Calculations on V₂RuAu intermetallic (P4/nmm, #129) with DFT-r2SCAN yield a bulk modulus of 182 GPa.
Calculations on Ca₃Ni₂Ge₂Se₃ (I4/mmm, #139) with r²SCAN+rVV10 yield a density of 4.81 g/cm³, an energy above competing phases of 276 meV/atom, a cohesive energy of 4.51 eV/atom and a states at Fermi level of 0.28 per eV per atom.
Calculations on RbK₆Li₅Ba₅Zn₆GeF₃₆ (Cm, #8) with G0W0 with spin-orbit coupling yield a theoretical band gap of 7.44 eV.
With DFT-r2SCAN, we obtain for the (112) surface of NiSn3As4 (I-42m) an adsorption energy of whole H2 in r2SCAN of -0.13 eV.
With DFT-r2SCAN, we obtain for Hg₃Ga₂S₆ (mercury gallium sulfide) (P2₁, #4) a binding energy of a hydrogen-like donor of 12.8 meV, an orbital radius of a hydrogen-like donor of 36.1 Å and a static permittivity that screens a point charge of 15.6.
With DFT-PBEsol, we obtain for the (211) surface of Ca2Rh6B (Fm-3m) a work function of 3.89 eV.
With DFT-r2SCAN, we obtain for TaGa2Al (I-4m2) a shear modulus of 105 GPa and a Young's modulus of 254 GPa.
Calculations on Pt₄Si₃As (P2₁, #4) with DFT-PBEsol yield a formation energy of -0.59 eV/atom.
With r²SCAN+rVV10, we obtain for Cr₂TiO₈ (chromium titanium oxide) (C2/m, #12) a volume of 12.9 Å³/atom.
Calculations on Rb4LiSc2CuP4 (I222) with r²SCAN+rVV10 yield a net magnetic moment of 0.00 μB/atom.
With DFT-r2SCAN, we obtain for Zn2BPN4 (Pc) a theoretical least direct gap of 4.66 eV.
With DFT-HSE06, we obtain for CuGaGeS4 (I-4) a volume of 20.4 Å³/atom.
With DFT-r2SCAN, we obtain for TlCrGeSeS₃(001) (P-1, #2) a surface energy of 0.06 J/m2.
With DFT-r2SCAN, we obtain for Mn₅O₄ (manganese oxide) (Cm, #8) a largest atomic moment of 4.05 μB, a magnetisation of 0.56 T and a lead of parallel spins over the best other order of -107 meV per magnetic atom.
Calculations on the (10-10) surface plane of K₂Zr₃Pd₉P₇ (potassium zirconium palladium phosphide) (P-6, #174) with DFT-r2SCAN yield a surface energy of 0.83 J/m2.
Calculations on Ir₆BeGa₄Al intermetallic (C2/m, #12) with DFT-r2SCAN yield a net magnetic moment of 0.00 μB/atom.
Calculations on the (101) surface plane of Rh₃In₅AlTe (rhodium indium aluminum telluride) (Fmm2, #42) with DFT-PBEsol yield a surface energy of 1.05 J/m2.
Calculations on Li5AgO4 (Fddd) with DFT-r2SCAN yield a hole self-trapping energy of 0.32 eV and a depth of the self-trapped hole's level of 0.90 eV.
Calculations on Sc₃Ta₂S₁₀ (scandium tantalum sulfide) (C2/m, #12) with r²SCAN+D4 yield a formation energy of -1.56 eV/atom.
Calculations on claudetite II (As₂O₃) with DFT-r2SCAN yield a formation energy of -1.26 eV/atom. Measurements on it find a formation enthalpy of -655.67 kJ/mol (claudetite, 298.15 K).
With DFT-r2SCAN, we obtain for MnScHf₃N₅ (manganese scandium hafnium nitride) (Cm, #8) a lead of parallel spins over the best other order of -47 meV per magnetic atom.
Calculations on Ca₂SnGeN₄ (I-4, #82) with DFT-PBEsol yield a net magnetic moment of 0.00 μB/atom.
With DFT-r2SCAN, we obtain for Ni2ZnGe3 (P-4m2) a volume of 14.9 Å³/atom.
Calculations on TaNbS₃ (tantalum niobium sulfide) (P6₃22, #182) with DFT-r2SCAN yield a formation energy of -1.30 eV/atom.